{"formula": "HfVSiO6", "sg": "P3m1", "case": "at p = 10 GPa", "xc": "PBEsol", "net moment [μB per atom]": 0.11}
{"formula": "FeSO4", "sg": "Pnma", "case": "ε_[001] = +1%, uniaxial", "xc": "PBEsol", "net moment [μB per atom]": 0.67}
{"formula": "Gd3Mn2C6", "sg": "P63/m", "xc": "PBE+U", "net moment [μB per atom]": 1.70}
{"formula": "Na5FeO4", "sg": "Pmmn", "xc": "PBE+U", "net moment [μB per atom]": 0.50}